First-principles data

Cs5AuI4 (I4/m) / r²SCAN+rVV10 / electric field gradient V<sub>zz</sub> at Au -0.47 ×10²¹ V/m² / η of the EFG at Au 0.00 / magnitude of e²qQ/h at the Au site 6.21 MHz / maximum gold nuclear quadrupole resonance (NQR) frequency 3.10 MHz
La<sub>5</sub>Zn<sub>2</sub>Ge (I4/mcm) / r2SCAN meta-GGA / electric field gradient V<sub>zz</sub> at Zn 2.51 ×10²¹ V/m² / η of the EFG at Zn 0.68 / magnitude of e²qQ/h at the Zn site 7.40 MHz / maximum zinc nuclear quadrupole resonance (NQR) frequency 2.06 MHz
Ti<sub>2</sub>Pd<sub>3</sub>Al (P2/m) / r2SCAN meta-GGA / shortest Pd–Al distance 2.57 Å / NN Ti–Ti separation 2.67 Å
AgMgGaF6 (P-31c), Si on Ga's site, in the growth that favours it most / r²SCAN with HSE06 band edges / E<sub>form</sub> (E<sub>F</sub> at midgap) 1.51 eV
La<sub>3</sub>Fe<sub>2</sub>Ga<sub>3</sub> (C2/m) / r2SCAN meta-GGA / T<sub>C</sub> 396 K / T<sub>MF</sub> 700 K / Weiss temperature 700 K / magnon bandwidth 456 meV / spin-wave exchange stiffness D 609 meV Å² / exchange constant A 4.7 pJ/m
LaNiIrAl<sub>5</sub> (Imm2), Ir-193 Moessbauer spectrometry / r2SCAN meta-GGA / quadrupolar splitting for Ir 0.46 mm/s / electric field gradient V<sub>zz</sub> at Ir 2.99 ×10²¹ V/m² / η of the EFG at Ir 0.20
ordered MoTe<sub>0.5</sub>SeS<sub>0.5</sub> (P3m1) / HSE06 with spin–orbit coupling / 300 K thermoelectric power (TEP) without doping 19 μV/K
Ba<sub>6</sub>Hf<sub>5</sub>S<sub>16</sub> (I4/mmm) / HSE06 with spin–orbit coupling / intrinsic Seebeck coefficient along the a axis at 600 K -774 μV/K
MnPt<sub>5</sub>Zn<sub>2</sub> (I4/mmm) / r²SCAN with spin–orbit coupling / orbital contribution to the Mn magnetic moment with spins oriented along the c axis 0.029 Bohr magnetons / Mn orbital magnetic moment (spin quantization axis along a) 0.026 Bohr magnetons
KSe<sub>3</sub> (C2), hole-type charge carriers / HSE06 with spin–orbit coupling / peak τ-scaled power factor σS²/τ at 600 K under the constraint abs(S) ≥ 100 μV K⁻¹ 12 ×10¹⁰ W/(m K² s)
MnPd<sub>15</sub>Au<sub>4</sub> (P4/mmm) / r²SCAN with spin–orbit coupling / magnetic anisotropy energy density 0.19 MJ/m³ / anisotropy energy E<sub>ani</sub> 0.36 meV per magnetic atom
Pt<sub>3</sub>AgAu<sub>2</sub> (P-3m1) / r2SCAN meta-GGA / electric field gradient V<sub>zz</sub> at Au -2.84 ×10²¹ V/m² / η of the EFG at Au 0.00 / magnitude of e²qQ/h at the Au site 37.6 MHz / maximum gold nuclear quadrupole resonance (NQR) frequency 18.8 MHz
PtO<sub>2</sub>(O<sub>2</sub>) (C2/m) / r²SCAN+rVV10 / rms vibrational amplitude of platinum along a single axis at T = 298 K 0.081 Å / rms vibrational amplitude of oxygen along a single axis at T = 298 K 0.196 Å
Ba<sub>3</sub>Al<sub>4</sub>O<sub>9</sub> (P-1), La<sub>Ba</sub>, 2i site, fractional coordinates 0.18, 0.56, 0.15, growth regime where this defect forms most readily / r²SCAN with HSE06 band edges (remark: further charges may be stable) / E<sub>form</sub> (E<sub>F</sub> at midgap) -0.89 eV
BaAu2SnS4 (C2221) / r²SCAN+rVV10 / magnitude of e²qQ/h at the Au site 620 MHz / maximum gold nuclear quadrupole resonance (NQR) frequency 311 MHz
Fe<sub>4</sub>NiPt (Pmmm) / r2SCAN meta-GGA / electric field gradient V<sub>zz</sub> at Pt -8.78 ×10²¹ V/m² / η of the EFG at Pt 0.80
TaNiB<sub>2</sub> (Pnma) / HSE06 with spin–orbit coupling / 300 K thermoelectric power (TEP) without doping 4 μV/K
CaLa<sub>4</sub>Cu<sub>6</sub>S<sub>10</sub> (P-1) / r²SCAN with spin–orbit coupling / intrinsic thermopower along the second most conductive direction at 900 K -63 μV/K
Y<sub>4</sub>C<sub>2</sub>Sb (Cmcm) / r2SCAN meta-GGA / net magnetic moment μ 0.00 μB per atom
monoclinic ZnSiO<sub>3</sub> (100) with an orthorhombic Ag<sub>3</sub>Sn (100) overlayer / r²SCAN+rVV10 / interfacial dipole shift 0.26 eV
cinnabar (HgS) (P3221) / r²SCAN+rVV10 / rms vibrational amplitude of mercury along a single axis at T = 298 K 0.138 Å / rms vibrational amplitude of sulfur along a single axis at T = 298 K 0.125 Å
AgScCr<sub>2</sub>O<sub>8</sub> (I-4m2) / r2SCAN meta-GGA / rms vibrational amplitude of silver along a single axis at T = 298 K 0.099 Å / rms vibrational amplitude of scandium along a single axis at T = 298 K 0.086 Å / rms vibrational amplitude of chromium along a single axis at T = 298 K 0.083 Å / rms vibrational amplitude of oxygen along a single axis at T = 298 K 0.119 Å
BaRuO<sub>4</sub>F (P-1) / r2SCAN meta-GGA / net magnetic moment μ 0.00 μB per atom
La<sub>12</sub>Ir<sub>6</sub>Sn (Im-3) / r2SCAN meta-GGA / magnitude of e²qQ/h at the Ir site 587 MHz / maximum iridium nuclear quadrupole resonance (NQR) frequency 307 MHz
CuNb<sub>13</sub>O<sub>33</sub> (C2/m), F<sub>O</sub>, 4i site, fractional coordinates 0.2, 0, 0.53, growth regime where this defect forms most readily / r²SCAN with HSE06 band edges (remark: further charges may be stable; By its imaginary polar vibration the perfect crystal would distort at 0 K, and these numbers are for the undistorted form) / defect formation energy at the valence band maximum (q = +1) -1.13 eV / defect formation energy at the valence band maximum (q = 0) 0.84 eV
PdPt (I41/amd) / r2SCAN meta-GGA / spin-wave exchange stiffness D 945 meV Å² / exchange constant A 11 pJ/m
LaN<sub>2</sub> (C2/c) / r2SCAN meta-GGA / luminous transmittance T<sub>lum</sub> for a 10 nm thin film 75 %
Ba<sub>2</sub>MgAu (Amm2), Au-197 Moessbauer spectrometry / r2SCAN meta-GGA / quadrupolar splitting for Au 1.42 mm/s / electric field gradient V<sub>zz</sub> at Au 12.1 ×10²¹ V/m² / η of the EFG at Au 0.82
Sr<sub>2</sub>AuGa<sub>3</sub> (P-6m2), Au-197 Moessbauer spectrometry / r2SCAN meta-GGA / quadrupolar splitting for Au 3.06 mm/s / electric field gradient V<sub>zz</sub> at Au 28.8 ×10²¹ V/m² / η of the EFG at Au 0.00
Ba3B2N4 (P212121) / r2SCAN meta-GGA / Ba rms displacement from equilibrium along a, ⟨u_a²⟩^(1/2), at 298 K 0.101 Å / rms vibrational amplitude of Ba in the b direction at 298 K 0.108 Å / rms vibrational amplitude of barium in the c direction at 298 K 0.101 Å / B rms displacement from equilibrium along a, ⟨u_a²⟩^(1/2), at 298 K 0.100 Å / rms vibrational amplitude of B in the b direction at 298 K 0.103 Å / rms vibrational amplitude of boron in the c direction at 298 K 0.098 Å
CrAs<sub>2</sub>F (P-1) / r2SCAN meta-GGA / number of 3d electrons per chromium atom in filled states 4.5 / chromium 3d band centre (filled states only, Fermi level at zero) -2.11 eV / number of 4s electrons per arsenic atom in filled states 1.7 / arsenic 4s band centre (filled states only, Fermi level at zero) -10.90 eV / number of 4p electrons per arsenic atom in filled states 3.3 / arsenic 4p band centre (filled states only, Fermi level at zero) -2.99 eV
potassium dioxide (C2/c) / r²SCAN shifted to the HSE06 gap / Abbe no. 5.3